Computed values

When In3Ga2AlN6 (Cm) (+2.4% shear strain between [001] and [010]) is calculated with PBE, the E_strain is 1.662 meV/atom and the shear stress is 1.626 GPa.
We ran PBEsol on Al3PAs2 (Imm2) and found that its mean atomic volume is 22.1 Å3/atom.
We ran PBEsol on GaAlNP (P3m1) and found that its formation enthalpy is -0.54 eV atom⁻¹.
We ran PBEsol on YAl3O6 (C2/m) and found that its CBM effective mass is 0.38 m₀.